Computed values

NbIrB3 in Cmcm, 193Ir Mössbauer spectrum; r2SCAN meta-GGA; isomer shift against Ir metal (Ir): -0.98 mm/s